First-principles data

With DFT (r2SCAN), we obtain for MgB9N (#166) a band edge's slope at 300 K (valence edge at a fixed lattice) of 0.16 meV/K, a band edge's zero point shift (valence edge at a fixed lattice) of 104 meV and a band edge's shift at 300 K (valence edge at a fixed lattice) of 129 meV. Calculations on hexagonal lithium peroxide (#194) with DFT (r2SCAN) yield a band edge's slope at 300 K (conduction edge at a fixed lattice) of -0.62 meV/K, a band edge's zero point shift (conduction edge at a fixed lattice) of -645 meV and a band edge's shift at 300 K (conduction edge at a fixed lattice) of -714 meV. With DFT (r2SCAN), we obtain for monoclinic copper germanium sulfide a band edge's slope at 300 K (valence edge at a fixed lattice) of -0.06 meV/K, a band edge's zero point shift (valence edge at a fixed lattice) of 6 meV and a band edge's shift at 300 K (valence edge at a fixed lattice) of -12 meV. With DFT (r2SCAN), we obtain for Ag2CdGeS4 (Pmn21) a band edge's slope at 300 K (conduction edge at a fixed lattice) of -0.12 meV/K, a band edge's zero point shift (conduction edge at a fixed lattice) of -39 meV and a band edge's shift at 300 K (conduction edge at a fixed lattice) of -60 meV.